Calculated properties

[DD-PBE0] CaH2PbO2Br2 in #8, Cl-on-Br substitution (site 2 of 2), 1 in 8: calculated largest spacing between adjacent energy levels near the Fermi level = 4.969 eV, calculated energy gap between occupied and unoccupied states = 4.969 eV
[HSEsol] rhombohedral LaGaO3 in R-3c, W substituting for La, 1 in 6: calculated largest spacing between adjacent energy levels near the Fermi level = 2.183 eV, calculated energy gap between occupied and unoccupied states = 2.068 eV, net spin magnetic moment per cell = 3 Bohr magnetons, highest spin magnetic moment among all atomic sites = 2.271 Bohr magnetons [experimental value: undoped LaGaO3 (orthorhombic perovskite, Pnma): band gap = 4.4 eV]